Within r2SCAN+rVV10, a gain peak (mostly the O-H stretch of hydrogen-bonded OH bonded to La and Si) in the infrared difference spectrum (after less before, reacting groups only, field normal to the surface, 20 cm-1 line width) of the step La-O-H* + HfCl4 → La-O-HfCl3* + HCl (earlier: LaCp3 binds at O-H and loses Cp as CpH, then H2O replaces the grafted group's Cp with OH, releasing CpH (twice)) on (101)-oriented alpha-cristobalite SiO2 with 4.9 Q3 Si-OH surface sites per nm² (slab model with a cell area of 1.6 nm²) (remark: such values missed their lab check in r2SCAN+rVV10; other bonds also changed, which the equation doesn't show; the product may have lower forms) is found to have a harmonic wavenumber of 3111 cm-1.